{"compound": "a polycrystalline θ-CuAl2 interconnect line with no liner", "system": "trench twice as deep as wide, 295 K, diffuse walls, grains as long as the conductor is wide", "method": "PBEsol + a Boltzmann-Landauer line model", "remark": "not checked against measurements; some of the line model's inputs missed their lab checks; the grain boundaries' resistance may not be converged", "resistance per length (8 nm wide trench) [Ω/μm]": 1760, "resistance per length (10 nm wide trench) [Ω/μm]": 949, "resistance per length (15 nm wide trench) [Ω/μm]": 317, "resistance per length (20 nm wide trench) [Ω/μm]": 149, "resistance per length (50 nm wide trench) [Ω/μm]": 15.4}
{"compound": "polycrystalline NiSi line of MnP type with a 1 nm non-conducting liner", "system": "trench twice as deep as wide, 295 K, diffuse walls, grain length three times the conductor's width", "method": "PBEsol + a Boltzmann-Landauer line model", "remark": "not checked against measurements; some of the line model's inputs missed their lab checks; the grain boundaries' resistance may not be converged; the grain boundaries' resistance may depend on the cell", "resistance per length (12 nm wide trench) [Ω/μm]": 1060}
{"compound": "a polycrystalline L12 Al3Sc interconnect line with a 0.5 nm nonconducting liner", "system": "trench twice as deep as wide, 295 K, diffuse walls, grains as long as the conductor is wide", "method": "r2SCAN + a Boltzmann-Landauer line model", "remark": "not checked against measurements; some of the line model's inputs missed their lab checks; the grain boundaries' resistance may depend on the cell", "resistance per length (8 nm wide trench) [Ω/μm]": 4210, "resistance per length (10 nm wide trench) [Ω/μm]": 2110, "resistance per length (15 nm wide trench) [Ω/μm]": 630, "resistance per length (20 nm wide trench) [Ω/μm]": 277, "resistance per length (50 nm wide trench) [Ω/μm]": 24.0}
{"compound": "polycrystalline bcc W interconnect line with a 0.5 nm nonconducting liner", "system": "AR = 2 (depth/width), T = 295 K, fully diffuse walls (p = 0), grain size equal to line width", "method": "r2SCAN + a Boltzmann-Landauer line model", "remark": "not checked against measurements; some of the line model's inputs missed their lab checks", "resistance per length (8 nm wide trench) [Ω/μm]": 3280, "resistance per length (10 nm wide trench) [Ω/μm]": 1640, "resistance per length (15 nm wide trench) [Ω/μm]": 492, "resistance per length (20 nm wide trench) [Ω/μm]": 217, "resistance per length (50 nm wide trench) [Ω/μm]": 19.0}
{"compound": "polycrystalline bcc Mo interconnect line with no liner", "system": "AR = 2 (depth/width), T = 295 K, fully diffuse walls (p = 0), grain size equal to line width", "method": "LAK + a Boltzmann-Landauer line model", "remark": "not checked against measurements; some of the line model's inputs missed their lab checks; the grain boundaries' resistance may not be converged", "resistance per length (8 nm wide trench) [Ω/μm]": 1960, "resistance per length (10 nm wide trench) [Ω/μm]": 1070, "resistance per length (15 nm wide trench) [Ω/μm]": 363, "resistance per length (20 nm wide trench) [Ω/μm]": 173, "resistance per length (50 nm wide trench) [Ω/μm]": 18.6}
{"compound": "polycrystalline NiAl line of CsCl type with a 1 nm non-conducting liner", "system": "trench twice as deep as wide, 295 K, diffuse walls, grain length three times the conductor's width", "method": "PBEsol + a Boltzmann-Landauer line model", "remark": "not checked against measurements; some of the line model's inputs missed their lab checks; the grain boundaries' resistance may not be converged; the grain boundaries' resistance may depend on the cell", "resistance per length (12 nm wide trench) [Ω/μm]": 589}
{"compound": "polycrystalline IrAl line of CsCl type with a 2 nm non-conducting liner", "system": "AR = 2 (depth/width), T = 295 K, fully diffuse walls (p = 0), grain size equal to line width", "method": "r2SCAN + a Boltzmann-Landauer line model", "remark": "not checked against measurements; some of the line model's inputs missed their lab checks; the functionals differ widely on the bulk resistivity; the grain boundaries' resistance may not be converged", "resistance per length (10 nm wide trench) [Ω/μm]": 15900, "resistance per length (15 nm wide trench) [Ω/μm]": 3140, "resistance per length (20 nm wide trench) [Ω/μm]": 1130, "resistance per length (50 nm wide trench) [Ω/μm]": 59.1}
{"compound": "polycrystalline Ag (fcc) line with a 1 nm nonconducting liner", "system": "AR = 2 (depth/width), T = 295 K, fully diffuse walls (p = 0), grain size equal to line width", "method": "r2SCAN + a Boltzmann-Landauer line model", "remark": "not checked against measurements; some of the line model's inputs missed their lab checks; the grain boundaries' resistance may not be converged; the grain boundaries' resistance may depend on the cell", "resistance per length (8 nm wide trench) [Ω/μm]": 1570, "resistance per length (10 nm wide trench) [Ω/μm]": 735, "resistance per length (15 nm wide trench) [Ω/μm]": 203, "resistance per length (20 nm wide trench) [Ω/μm]": 86.2, "resistance per length (50 nm wide trench) [Ω/μm]": 7.02, "resistance per length (12 nm wide trench) [Ω/μm]": 407}
{"compound": "polycrystalline Rh (fcc) line with a 0.5 nm nonconducting liner", "system": "AR = 2 (depth/width), T = 295 K, fully diffuse walls (p = 0), grain size equal to line width", "method": "r2SCAN + a Boltzmann-Landauer line model", "remark": "not checked against measurements; some of the line model's inputs missed their lab checks; the functionals differ widely on the bulk resistivity", "resistance per length (8 nm wide trench) [Ω/μm]": 1260, "resistance per length (10 nm wide trench) [Ω/μm]": 662, "resistance per length (15 nm wide trench) [Ω/μm]": 219, "resistance per length (20 nm wide trench) [Ω/μm]": 104, "resistance per length (50 nm wide trench) [Ω/μm]": 11.8}
{"compound": "polycrystalline fluorite CoSi2 interconnect line with a 1 nm nonconducting liner", "system": "trench twice as deep as wide, 295 K, diffuse walls, grain length a third of the conductor's width", "method": "LAK + a Boltzmann-Landauer line model", "remark": "not checked against measurements; some of the line model's inputs missed their lab checks; the grain boundaries' resistance may not be converged; a grain boundary is taken without spin, though a magnetic state lies lower; the grain boundaries' resistance may depend on the cell", "resistance per length (12 nm wide trench) [Ω/μm]": 3940}
{"compound": "polycrystalline C11b WSi2 interconnect line with a 1 nm nonconducting liner", "system": "trench twice as deep as wide, 295 K, diffuse walls, no grain boundaries", "method": "PBEsol with spin–orbit coupling + a Boltzmann-Landauer line model", "remark": "not checked against measurements; some of the line model's inputs missed their lab checks", "resistance per length (12 nm wide trench) [Ω/μm]": 2050}
{"compound": "a polycrystalline fcc Al interconnect line with a 1 nm nonconducting liner", "system": "trench twice as deep as wide, 295 K, diffuse walls, grain length a third of the conductor's width", "method": "PBEsol + a Boltzmann-Landauer line model", "remark": "not checked against measurements; some of the line model's inputs missed their lab checks", "resistance per length (12 nm wide trench) [Ω/μm]": 697}